Calculated properties

## SiHMe3 adsorbed on bare cubic TaN(100), distorted, coverage 0.65 per nm², reacted: split into SiC3H9 (on N) and H (on Ta), 1 Si-H bond opened
rev-vdW-DF2 results
remark: the same calculation in r2SCAN+rVV10 missed its lab check; the thin slab distorts; the surface is metastable, as it has a lower form; other products may be lower
ΔE_ads, reactive, from the gas phase (exothermic < 0): -1.05 eV

## hexagonal ZnO (P63mc) with H substituting for 2.78% of the O atoms (1.2×10²¹ cm⁻³), periodic array of neutral dopants, at the undoped r2SCAN lattice, site symmetry 3m, no spin-orbit coupling
r2SCAN results
remark: the same calculation in HSE06 missed its lab check; another form is close in energy, and other methods may prefer it
absorption-edge blueshift of the pristine host in the rigid-band approximation (RBA) at equivalent electron doping: 1.353 eV
m*_opt (undoped host, rigid bands, same electron concentration): 0.470 m₀
unscreened plasma frequency ħω_p (rigid-band model of the undoped host, same electron density): 1.86 eV